When CaAu₈Al₄ (I4/mmm, No. 139) is calculated with r2SCAN, the reflectance (450 nm) is 64 %, the reflectance (550 nm) is 68 %, the reflectance (633 nm) is 73 % and the reflectance (650 nm) is 75 %.